{"formula": "sinoite (Si2N2O)", "case": "N vacancy adjacent to the Si vacancy (V_{N}–V_{Si}), charge +1, spin 1, about C1 symmetry, nucleus: O with 2 Si at 1.61 to 1.65 Å, 6.53 Å from the atom with the most spin", "xc": "HSE06", "¹⁷O Fermi contact term [MHz]": -7.67, "oxygen-17 anisotropic hyperfine constant b, defined by A∥ = a + 2b [MHz]": -1.55, "¹⁷O quadrupole coupling constant [MHz]": -5.76, "EFG asymmetry parameter η": 0.06, "spin density integrated over the atom's Voronoi cell [electrons]": 0.017, "local s-channel spin population (PAW-sphere projection) [electrons]": 0.002}
{"formula": "CaGeO3 (hexagonal, 4H polytype)", "case": "fully optimized at 0 GPa, P31c space group", "xc": "HSE06 on r2SCAN+rVV10 geometries", "remark": "not checked against measurements; the 4H hexagonal cell's phonons weren't tested", "calculated VBM–CBM gap [eV]": 4.8}
{"formula": "SiC", "sg": "F-43m", "case": "interstitial He at the extrinsic stacking fault on (111), charge 0", "xc": "HSE06 on r2SCAN geometries", "remark": "not checked against measurements", "ΔE_seg (most stable site in or adjacent to the fault, < 0 if bound) [eV]": -0.556}
{"formula": "reaction TaNCl* → TaN* + Cl* on N-terminated ε-TaN(10-11)", "xc": "harmonic transition-state theory on optB88-vdW//rev-vdW-DF2", "remark": "the same calculation in rev-vdW-DF2 missed its lab check on barriers", "base-10 logarithm of the forward reaction rate constant in s⁻¹ at 200 °C": 7.4, "base-10 logarithm of the forward reaction rate constant in s⁻¹ at 300 °C": 8.3, "base-10 logarithm of the forward reaction rate constant in s⁻¹ at 400 °C": 8.9, "log10 of the site-normalized backward rate constant in s⁻¹ at unit coverages, 300 °C": 9.2}
{"formula": "solid Al2(mmp)2Cl4", "case": "hypothetical molecular crystal isostructural with its gallium counterpart, space group P21/c, 2 formula units per primitive cell", "xc": "rev-vdW-DF2", "mean bond length ⟨d(Al–Cl)⟩ [Å]": 2.174, "mean bond length ⟨d(Al–O)⟩ [Å]": 1.915, "smallest intermolecular Cl–H separation [Å]": 2.74, "smallest intermolecular C–H separation [Å]": 2.83, "shortest nonbonded H...H distance between molecules [Å]": 2.27, "smallest intermolecular Al–C separation [Å]": 4.38}
{"formula": "hydroxylated β-Ga2O3(010), with 5.8 terminal OH and 5.8 bridging OH per nm²", "case": "band of the bend of OH bonded to Ga (the 2nd highest in wavenumber of 4 such; 2 modes per cell), 1.4 nm² cell", "xc": "rev-vdW-DF2", "remark": "not checked against measurements", "IR intensity per cell with the field normal to the surface [km/mol]": 49}
{"formula": "free pair of neutral tin and platinum atoms", "case": "in the lowest electronic state located", "xc": "scalar-relativistic r2SCAN", "ΔE from the lowest to the next-lowest electronic configuration found at R = 0.45 Å [eV]": 0.40, "ΔE from the lowest to the next-lowest electronic configuration found at R = 0.5 Å [eV]": 0.66, "ΔE from the lowest to the next-lowest electronic configuration found at R = 0.7 Å [eV]": 0.94, "ΔE from the lowest to the next-lowest electronic configuration found at R = 1 Å [eV]": 0.98, "ΔE from the lowest to the next-lowest electronic configuration found at R = 1.3 Å [eV]": 0.02, "ΔE from the lowest to the next-lowest electronic configuration found at R = 1.4 Å [eV]": 0.26}
{"formula": "InGaZnO4", "sg": "P2/m, no. 10", "case": "Li replacing Zn (Li_{Zn}), Ga and Zn ordered in rows, charge +1, spin 1, about C1 symmetry, nucleus: Ga with 5 O at 1.85 to 2.10 Å, 1.98 Å from the atom with the most spin, mean of 2 alike", "xc": "DD-PBE0 on HSE06 geometries", "⁶⁹Ga quadrupole coupling constant [MHz]": 22.8, "spin density integrated over the atom's Voronoi cell [electrons]": -0.010}
{"formula": "perovskite SrTiO3 with 5 Sr replaced by Ca in a supercell of 8 formula units", "case": "stress-free crystal modeled by one SQS with Pm symmetry, pseudocubic lattice constants a ≤ b ≤ c", "xc": "PBEsol", "remark": "not checked against measurements; the perovskite cell's tilts and polarity may come from its cation order", "mean metal–anion–metal bridging angle between octahedra [°]": 158.5, "largest absolute difference between a cell angle and 90° [°]": 0.4}
{"formula": "freestanding ZrO2 membrane with (101) faces and 10 cation layers, derived from the tetragonal P42/nmc polymorph", "case": "bare slab, Miller indices for a 3.6 × 3.6 × 5.2 Å cell", "xc": "r2SCAN+rVV10", "remark": "not checked against measurements; the k-mesh can miss a band edge", "EA (bulk band edge, mean of both faces) [eV]": 2.96}
{"formula": "β-Si3N4(0001) slab capped with 6.0 NH2/nm² and 6.0 NH/nm²", "case": "etch step (*N)SnF3 + HF(g) + H2O(g) → *NH + H2O(g) + SnF4(g) (HF breaking the last Sn-N back bond, with H2O as the proton's relay; once the site has reacted with 2 HF; Sn in place of the reacting Si atom; the site also has a dative bond to *NH; the site also has a dative bond to *NH2), periodic slab with a lateral area of 1.50 nm²", "xc": "r2SCAN+rVV10", "ΔZPE for co-adsorption of both molecules prior to reaction [eV]": 0.17, "change in zero-point energy from isolated reactants to isolated products [eV]": 0.05}
{"formula": "amorphous indium gallium zinc oxide with an atomic ratio of In:Ga:Zn = 5:1:3", "case": "In atom (bonded to 5 O at 2.08 to 2.37 Å), defect-free quenched configuration #4", "xc": "HSE06 on r2SCAN geometries", "remark": "such values missed their lab check, which had only other elements; a learned potential made the glass", "¹¹⁵In C_Q [MHz]": 168}
{"formula": "gaseous Ru(Me-amd)", "case": "name: (N,N'-dimethylacetamidinato)ruthenium", "xc": "PBE0-D3(BJ)//ωB97X-D3(BJ)", "remark": "a ground state's spin is unsure", "doublet-state electronic energy with respect to the quartet state [eV]": 0.05}
{"formula": "bare Mo(110)", "case": "reaction Mo(cht)(CO)3 → Mo(cht)(CO)2* + CO* (Mo(cht)(CO)3 = tricarbonyl(cycloheptatriene)molybdenum) at a full inhibitor layer of pyridine (bound by pyridine → C5H4N* + ½ H2; 4.6 per nm²), less one molecule per cell,, 1.54 nm² cell, gas at 10 Pa", "xc": "transition-state theory on r2SCAN+rVV10", "remark": "not checked against measurements; a spectator ligand has slipped on or left its metal; from a constrained structure, not a true saddle; the inhibitors move aside, over an unknown barrier; the top may be a constrained point on the way into the layer; with estimated vibrations", "log10 of the net rate per site in s⁻¹ at 150 °C, ignoring competing reactions": -9.7, "log10 of the net rate per site in s⁻¹ at 250 °C, ignoring competing reactions": -8.5, "log10 of the net rate per site in s⁻¹ at 350 °C, ignoring competing reactions": -7.7}
{"formula": "initially unpassivated iridium (111) surface with chlorine adsorbed to an areal density of 11.8 atoms/nm²", "case": "reaction 1/2 Cl2(g) → Cl(surface), lateral cell area of 0.76 nm²", "xc": "RPBE//r2SCAN+rVV10", "remark": "r2SCAN+rVV10 missed its lab check; a rebuilt layer, which a real surface needn't reach", "avg. reaction energy, zero to current coverage [eV]": -0.80, "average ΔE of reaction over the coverage range from 7.9 per nm² to the present coverage [eV]": -0.27}
{"formula": "gaseous FeOF2", "case": "name: difluorooxoiron", "xc": "ωB97M-V//ωB97X-D3(BJ)", "O 2p character of the added electron's orbital in the geometry-optimised anion [%]": 90, "Fe 3d character of the added electron's orbital in the geometry-optimised anion [%]": 6, "excess-electron orbital RMS radius (optimised anion) [Å]": 1.1}
{"formula": "free-standing (001) slab of monoclinic (P21/c) Hf0.5Zr0.5O2 with 6 cation layers", "case": "alternating Hf/Zr planes, under -1.5% in-plane biaxial strain, no adsorbates", "xc": "r2SCAN+rVV10", "remark": "not checked against measurements", "cation layer 1–2 spacing (numbering from the higher-E_vac side) [Å]": 2.680, "cation layer 2–3 spacing (numbering from the higher-E_vac side) [Å]": 2.671, "cation layer 3–4 spacing (numbering from the higher-E_vac side) [Å]": 2.667, "cation layer 4–5 spacing (numbering from the higher-E_vac side) [Å]": 2.672, "cation layer 5–6 spacing (numbering from the higher-E_vac side) [Å]": 2.675}
{"formula": "Ga-substituted wurtzite Al0.75Sc0.25N (16.7% cation-site substitution)", "case": "zero stress, single Al28Sc12Ga8N48 SQS, homogeneous polarization switching via the nonpolar h-BN-like phase", "xc": "LDA", "remark": "not checked against measurements", "activation barrier for ferroelectric switching [meV per formula unit]": 127.4, "ΔE between final and initial polarization states, E_final − E_initial, with dopants kept on their original sites [meV per formula unit]": 4.3}
{"formula": "HfO2(-111) (monoclinic, hydroxylated, terminal OH 2.3/nm², bridging OH 2.3/nm²)", "case": "band of the Si-N stretch of N bonded to two C, Hf and Si (mixed with the skeletal bend at N bonded to two C, Hf and Si; symmetric Si-C stretch of CH3 bonded to Si; one mode per cell) at the reacting site after the step O-H* + SiMe2(NMe2)2 → O-SiMe2(NMe2)* + HNMe2, lateral cell size 1.3 nm²", "xc": "PBEsol", "remark": "such values missed their lab check in r2SCAN+rVV10; the product may have lower forms", "harmonic vibrational wavenumber ν̃ [1/cm]": 588}
{"formula": "the gas-phase dissociation W(CO)5(NH3) → W(CO)4(NH3) + CO", "xc": "r2SCAN-D4//ωB97X-D3(BJ)", "remark": "not checked against measurements", "ΔE_diss(0 K) [eV]": 1.97}
{"formula": "free pair of neutral iron and thallium atoms", "case": "ΔE = E_pair − ΣE_atom, lowest electronic state identified", "xc": "scalar-relativistic ωB97M-V", "remark": "not checked against measurements; lacks spin-orbit coupling, which matters here", "interaction energy at a separation of 1 Å [eV]": 183.1, "interaction energy at a separation of 1.1 Å [eV]": 119.3, "interaction energy at a separation of 1.2 Å [eV]": 79.20, "interaction energy at a separation of 1.3 Å [eV]": 53.02, "interaction energy at a separation of 1.4 Å [eV]": 35.19, "interaction energy at a separation of 1.5 Å [eV]": 23.09}
{"formula": "free-standing α-PbO2-type (Pbcn) GeO2(001) slab with 10 cation layers", "case": "bare slab, Miller indices for a 4.3 × 5.3 × 4.8 Å cell", "xc": "r2SCAN+rVV10", "remark": "not checked against measurements", "longitudinal surface stress along the 4.30 Å edge of the surface cell (negative if compressive) [N/m]": -3.31, "tension-positive surface stress at right angles to the cell's 4.30 Å side [N/m]": -2.74, "absolute in-plane shear surface stress parallel to the 4.30 Å cell edge [N/m]": 0.00}
{"formula": "the reaction Mo((CH3)3CN)2(N(CH3)2)(NH2)* → Mo((CH3)3CN)2(NH2)* + N(CH3)2* on Mo/N-terminated β-Mo2N(001)", "xc": "optB88-vdW//rev-vdW-DF2", "remark": "the same calculation in rev-vdW-DF2 missed its lab check; the program warned about an electronic state", "forward activation barrier from the adsorbed reactant [eV]": 1.20}
{"formula": "bare W(110)", "case": "Mo(CO)6 adsorbed on a full inhibitor layer of (dimethylamino)trimethylsilane (bound by SiMe3(NMe2) → SiC5H14N* + ½ H2; 2.0 per nm²), 1.48 nm² cell", "xc": "transition-state theory on r2SCAN+rVV10", "remark": "not checked against measurements; it binds more strongly between the inhibitors; with estimated vibrations", "Arrhenius Ea for molecular desorption at 250 °C [eV]": 0.36, "log10(ν_des / s⁻¹) for desorption of the intact molecule at 250 °C": 16.4, "log10[k_des,mol (s⁻¹)] at 150 °C": 12.1, "log10[k_des,mol (s⁻¹)] at 250 °C": 13.0}